First-principles data

With r2SCAN+U+rVV10, we obtain for I<sub>5</sub>KMnSr (C2/c, monoclinic) an enthalpy of formation of -1.42 eV/atom.